The (11-20) surface of ZrAgAl (P63/mmc) (4.5 Å film) was studied in DFT (PBEsol), where its specific surface energy equals 1.53 J/m². A neutral tin-on-silicon antisite defect (Sn<sub>Si</sub>) (4-fold site) in Sn<sub>3</sub>GeSi<sub>2</sub>N<sub>8</sub> (R3m, rhombohedral) (pure-element reservoirs, 28-atom supercell) was studied in optB88-vdW (remark: doubtful: it includes the strain energy of another functional's geometry), where its defect formation enthalpy ΔH<sub>f</sub> equals 2.55 eV. Within r2SCAN+rVV10, scandium nickel silicide (Sc<sub>2</sub>Ni<sub>6</sub>Si) (C2/m, monoclinic) is found to have a V/N of 12.7 Å³/atom. The (001) facet of yttrium nickel phosphide (YNi<sub>4</sub>P<sub>2</sub>) (P4<sub>2</sub>/mnm, tetragonal) (film thickness 3.6 Å) was studied in DFT (PBEsol), where its average DOS within approximately ±0.2 eV of the Fermi level equals 0.943 states/eV per atom. Within r2SCAN meta-GGA, a silver-on-titanium substitution (Ag<sub>Ti</sub>) (site 5 of 5) in zirconium titanium silicide (Zr<sub>3</sub>Ti<sub>5</sub>Si<sub>8</sub>) (Pm, monoclinic) (10% Ag-doped) is found to have an average DOS within approximately ±0.4 eV of the Fermi level of 0.411 states/eV per atom. Within r2SCAN meta-GGA, a neutral Se-on-As antisite in FrAsSe3 (P21) (30-atom cell, from the pure elements) is found to have a defect formation enthalpy ΔH<sub>f</sub> of 1.09 eV. titanium zinc oxide (Ti<sub>3</sub>Zn<sub>2</sub>O) (P4<sub>1</sub>32, cubic) was studied in MACE-MPA-0 (machine-learned potential), where its incompressibility equals 146 GPa. The (10-10) facet of ScAuIn intermetallic (P6<sub>3</sub>/mmc, hexagonal) (film thickness 16.5 Å) was studied in r2SCAN+D3(BJ)-ATM, where its average DOS within approximately ±0.2 eV of the Fermi level equals 0.575 states/eV per atom. Within r2SCAN meta-GGA, a zinc-on-gallium substitution (Zn<sub>Ga</sub>) in potassium lithium gallium arsenide (K<sub>2</sub>LiGaAs<sub>2</sub>) (Cmce, orthorhombic) (1 out of 4) is found to have a substitutional energy of 0.82 eV. Within HSE03, FePt<sub>5</sub> intermetallic (P-62m, hexagonal) is found to have a theoretical electronic band gap of 0.00 eV. Within MACE-MPA-0 (machine-learned potential), TiVRhGa (F-43m) (remark: without LO-TO splitting) is found to have a top zone-centre optical mode of 247 1/cm. Within SevenNet-l3i5 (machine-learned potential), a neutral cobalt-on-gallium antisite defect (Co<sub>Ga</sub>) in Y<sub>2</sub>Co<sub>2</sub>Ga intermetallic (P4/mbm, tetragonal) (pure-element reservoirs, 30-atom supercell) is found to have a defect formation enthalpy ΔH<sub>f</sub> of 1.33 eV. Within HISS, the (110) facet of NH<sub>4</sub>At (P-43m, cubic) (film thickness 15.4 Å) is found to have a VBM depth below vacuum of 5.70 eV. Within HSE06 hybrid DFT, Hf2PdSi2 (C2/m) is found to have an average DOS within approximately ±0.4 eV of the Fermi level of 0.309 states/eV per atom. A gold-on-platinum substitution (Au<sub>Pt</sub>) in MoPtNi<sub>2</sub> intermetallic (Pnma, orthorhombic) (1 out of 8) was studied in AM05, where its average DOS within approximately ±0.4 eV of the Fermi level equals 0.800 states/eV per atom. The (10-10) facet of lithium osmium fluoride (LiOsF<sub>6</sub>) (R-3, rhombohedral) (film thickness 4.6 Å) was studied in r2SCAN meta-GGA, where its largest local spin magnetic moment μ<sub>spin</sub> equals 1.665 Bohr magnetons.